Calculated properties

Calculations on silver thiophosphate (Ag3PS4) [#218] with r2SCAN meta-GGA (remark: signs depend on the cell's orientation) yield a lattice-mediated part of the Pockels coefficient r41 of -2.21 pm/V.
With r²SCAN+rVV10, we obtain for BaMgSbF [P4/nmm] a lattice vibrational free energy at 50 K of 29 meV per atom, a lattice vibrational free energy at 100 K of 24 meV per atom, a lattice vibrational free energy at 200 K of 3 meV per atom, a lattice vibrational free energy at 298 K of -29 meV per atom, a lattice vibrational free energy at 600 K of -170 meV per atom and a lattice vibrational free energy at 1000 K of -417 meV per atom.
With r2SCAN meta-GGA, we obtain for matlockite-type barium fluorochloride [#129] a highest longitudinal-optic (LO) polar mode frequency of 337 cm⁻¹.
Calculations on Mg2ZnN2 [#12] with r2SCAN meta-GGA yield a 1D u_rms(Mg) at 0 K of 0.052 Å, a 1D u_rms(Zn) at 0 K of 0.044 Å and a 1D u_rms(N) at 0 K of 0.055 Å.